Simulation summary

According to DFT (r2SCAN), Li₂MgSiTe₂Se₂ (space group Pc, #7) has a modulus of elasticity in shear of 13 GPa and an elastic modulus of 34 GPa. At the DFT (r2SCAN) level, the (20-1) surface of Ca15Ti15Tc2O48 (space group P1) shows a γ_surf of 1.18 J m⁻².